Crystal	Symmetry	Case	Method	Remark	ΔE_f [eV]
Pt2Ni2GeSi	P4mm	neutral Ge-on-Ni antisite, 24-atom cell, from the pure elements	TM	doubtful: it includes the strain energy of another functional's geometry	3.18
Ge8S3Se5	P1, triclinic	neutral point defect V_Ge (site 1 of 6), 32-atom supercell, referenced to the pure elements	DFT (LDA)	-	1.52
Fr2NaAsBr6	Fm-3m	neutral Na vacancy, 40-atom cell, from the pure elements	DFT (r2SCAN)	-	3.79
lithium titanium pyrophosphate	P21, monoclinic	neutral point defect V_Ti, 44-atom supercell, referenced to the pure elements	DFT-PBEsol	doubtful: a label or description may not fit the structure that was computed	3.15
magnesium cadmium zinc selenide (MgCd2ZnSe4)	P-42m, tetragonal	neutral point defect Zn_Cd, 32-atom supercell, referenced to the pure elements	r²SCAN+SOC	doubtful: it includes the strain energy of another functional's geometry	-0.06
CsH4AlO2F4	C2/c, monoclinic	neutral point defect Al_i, 24-atom supercell, referenced to the pure elements	DFT (r2SCAN)	-	1.62
Ga4Al4NP7	Cm, monoclinic	neutral point defect Ga_P (site 3 of 7), 32-atom supercell, referenced to the pure elements	DFT-PBEsol	doubtful	2.31
cadmium tin selenide (CdSn5Se6)	C2/m, monoclinic	neutral point defect V_Se (site 1 of 2), 36-atom supercell, referenced to the pure elements	DFT (LDA)	doubtful: it includes the strain energy of another functional's geometry	1.62
SnPtS2Se2	-	neutral point defect S_Se (next to 1 Pt and 2 Sn) in a sheet, 36-atom supercell, referenced to the pure elements	PET-OMat-S (machine-learned potential)	-	-0.12
Ca4Cu intermetallic	P-1, triclinic	neutral point defect V_Ca (7-fold site), in the copper-rich limit, using a cell of 30 atoms	SevenNet-0 (machine-learned potential)	doubtful: a label or description may not fit the structure that was computed	0.70
K2CrOF5	C2/c, monoclinic	neutral point defect V_O, 36-atom supercell, referenced to the pure elements	hybrid DFT (HSE06)	doubtful: it includes the strain energy of another functional's geometry	-0.07
W2SSe2Te	P3m1, trigonal	neutral point defect V_W (next to 3 Se and 3 Te), 24-atom supercell, referenced to the pure elements	r²SCAN+rVV10	doubtful: it includes the strain energy of another functional's geometry	3.12
WMo3S2Te6	Cm	neutral Mo-on-Te antisite (site 2 of 6), 24-atom cell, from the pure elements	rVV10	doubtful	3.81
indium aluminum phosphide (In2AlP3)	P21, monoclinic	neutral point defect V_Al, 24-atom supercell, referenced to the pure elements	DFT (r2SCAN)	doubtful: it includes the strain energy of another functional's geometry	4.69
Pd5In6 intermetallic	C2/m, monoclinic	neutral point defect V_Pd (site 2 of 3), in the palladium-rich limit, using a cell of 33 atoms	SG4	doubtful: it includes the strain energy of another functional's geometry	1.25
tantalum platinum selenide (TaPt3Se8)	P-3m1, trigonal	neutral point defect V_Pt (site 1 of 2), 36-atom supercell, referenced to the pure elements	r²SCAN+D3(BJ)	-	3.82
ZnGa5O8	I-4m2	neutral O vacancy (next to 4 Ga), 28-atom cell, from the pure elements	SOGGA	doubtful: it includes the strain energy of another functional's geometry	4.09
scandium gallium nitride (Sc7Ga3N2)	Cmmm, orthorhombic	neutral point defect Ga_i, 24-atom supercell, referenced to the pure elements	PET-OMat-S (machine-learned potential)	-	1.04
tantalum niobium molybdenum sulfide (TaNb2MoS8)	P-6m2, hexagonal	neutral point defect V_S (site 4 of 4), 48-atom supercell, referenced to the pure elements	r²SCAN+D3(BJ)	doubtful	3.03
tungsten molybdenum vanadium telluride (W2MoVTe8)	Imm2, orthorhombic	neutral point defect Vac_W, 24-atom supercell, referenced to the pure elements	PET-OMat-S (machine-learned potential)	doubtful: it includes the strain energy of another functional's geometry	2.22
SiGe	P63mc, hexagonal	neutral point defect V_Ge (site 1 of 3), in the germanium-rich limit, using a cell of 36 atoms	TM	doubtful: it includes the strain energy of another functional's geometry	3.32
Zn2PBr	I-42d, tetragonal	neutral point defect P_Br, 32-atom supercell, referenced to the pure elements	DFT-PBEsol	-	2.77
titanium silicide (Ti2Si)	P31m, trigonal	neutral point defect V_Si (site 2 of 2), in the silicon-rich limit, using a cell of 27 atoms	r²SCAN-L	doubtful: it includes the strain energy of another functional's geometry	3.50
scandium indium gallium oxide (ScInGa2O6)	Cm, monoclinic	neutral point defect V_Ga (4-fold site), 30-atom supercell, referenced to the pure elements	DFT (r2SCAN)	-	9.31